| Compound | System | Method | Ti-F distance (bond that the reaction breaks) [Å] | Ti-F Mayer bond order (bond that the reaction breaks) | Al-H distance (bond that the reaction breaks) [Å] | Al-H Mayer bond order (bond that the reaction breaks) | Ti-H distance (bond that the reaction forms) [Å] | Ti-H Mayer bond order (bond that the reaction forms) |
|---|---|---|---|---|---|---|---|---|
| association complex formed by TiH3F and AlH3 in the gas phase before they exchange ligands to yield TiH4 and AlH2F | singlet | ωB97X-D3(BJ) | 1.74 | 1.00 | 1.71 | 0.47 | 1.83 | 0.49 |